DFT results

[ωB97X-D3(BJ)] the reactant complex of the gas-phase abstraction ScBr3 + GeH3 → ScBr2 + GeH3Br, doublet: S − ΣS(free reactants) at 298 K, 1 bar = -132.6 J/(mol K), additional inter-reactant Sc–Ge bond distance = 2.88 Å, Mayer bond order (MBO) of the additional Sc–Ge bond linking the reactants = 0.47, Hirshfeld charge of the first reactant fragment = -0.21 e, integrated spin density on the atoms of reactant 1 = 0.36
[r2SCAN+rVV10] pristine hexagonal La2O3(0001), C atom (bonded to O and 2 C) of intact adsorbed acetylacetone (enol), coverage 0.83 × 10¹⁴ cm⁻² (remark: at best metastable, as a reacted form is lower): d_C-O = 1.31 Å, smallest bonded C–C distance = 1.37 Å, maximum bond distance r_max(C–C) = 1.51 Å, height along the surface normal, measured from the adsorbate-free slab's topmost heavy atom = 2.1 Å
[r2SCAN+rVV10] vitreous InGaZnO4, reaction In-O + NH3 → In-NH2 + H-O of one molecule with one In-O bond, at one 2.27 Å bond picked for a low product, with the attacked In bonded to 5 O, and the leaving O to 1 Ga, 2 Zn and 1 In at angles of 90°, 95° and 118° to the bond (remark: this method missed its lab check on reaction energies; a learned potential made the glass; other bonds change too; the search is unsure in glasses with a metal; the attacked bond doesn't fully break; includes a lasting rearrangement of the glass): energy of reaction from the separated gas molecule and glass, negative when energetically favored = -0.20 eV
[HSE06 on r2SCAN geometries] amorphous indium gallium oxide with an atomic In:Ga ratio of 1:1, Ga atom (bonded to 4 O; to 5 O without the defect; 2.15 Å from the defect) at an O vacancy holding one H (charge +1; as H on metal; the missing O was bonded to 1 In and 2 Ga; nearest metals Ga at 1.6 Å, In at 2.1 Å, Ga at 2.1 Å, In at 3.5 Å and Ga at 3.7 Å) (remark: such values missed their lab check; a learned potential made the glass): ⁷¹Ga NMR quadrupolar coupling parameter C_Q = -10.9 MHz
[DD-r2SCAN] monoclinic HfO2 (P21/c), complex formed by a Sc atom occupying a Hf lattice site and an O vacancy, lowest formation energy configuration for each q (remark: not checked against measurements): relaxation volume of the defect with charge 0 = -1.1 Å³
[hybrid DFT (HSE06)] interstitial H near the interface of Si3N4 on the polar faces of GaN, 2.7 Å into the amorphous Si3N4 from interface 1, the Ga face, (0001), of GaN against Si3N4, bonded to 1 N at charge +2, bonded to 1 Si at charge -1, Fermi level at the VBM of GaN, against H2 molecules (remark: one site in one model; its depth differs with its charge; not checked against measurements): defect formation energy E_f for q = -1 = 3.32 eV
[PBEsol on HSE06 geometries] wurtzite AlN, complex formed by a Hf atom occupying an Al lattice site and interstitial N, charge +1, spin 1/2, about C1 symmetry, nucleus: N with 1 N at 1.34 Å, 2 Al at 1.86 to 1.93 Å and 1 Hf at 2.14 Å, part of the defect, 1.34 Å from the atom with the most spin: ¹⁴N isotropic hyperfine coupling constant = 4.37 MHz, nitrogen-14 anisotropic hyperfine parameter (A∥ − a)/2 = 15.1 MHz, e²Qq/h (¹⁴N) = -3.03 MHz, net spin within the atom's Voronoi cell = 0.266 electrons
[ωB97X-D3(BJ)] gaseous V(SiH3O)(SiH3)Cl3 (remark: a species has a lower, rearranged form): electric dipole magnitude = 3.08 D
[PBEsol on HSE06 geometries] c-BN, complex formed by a Si atom occupying a B lattice site and a N vacancy, charge +1, spin 1/2, about Cs symmetry, nucleus: N with 4 B at 1.55 to 1.57 Å, 1.55 Å from the atom with the most spin, mean of 2 alike: ¹⁴N isotropic hyperfine coupling constant = 6.80 MHz, nitrogen-14 anisotropic hyperfine parameter (A∥ − a)/2 = 1.34 MHz, e²Qq/h (¹⁴N) = 0.38 MHz, net spin within the atom's Voronoi cell = 0.021 electrons
[hybrid DFT (HSE06)] an O vacancy with 2 N in place of 2 O beside it near the interface of orthorhombic Hf0.5Zr0.5O2(100) on amorphous SiO2, 0.3 Å into the orthorhombic Hf0.5Zr0.5O2 from interface 1 (remark: one site in one model): net spin moment, q = +3 = 1 μB, largest Hirshfeld atomic magnetic moment, on N, in charge state +3 = 0.56 μB
[DFT (r2SCAN)] an extra N atom in amorphous TiSi, mean over cells, most stable site half filled in equilibrium with ideal N2 gas (remark: not checked against measurements; a learned potential made the glass): log₁₀ P (gas pressure P in bar) at 25 °C = -67.4
[r2SCAN-D4//ωB97X-D3(BJ)] the gas-phase dissociative ionization e⁻ + Sc(OH)(OEt)2 → Sc(OH)(OEt) + OEt⁺ (rearranged) + 2 e⁻ (remark: not checked against measurements): thermodynamic threshold energy at 0 K = 11.12 eV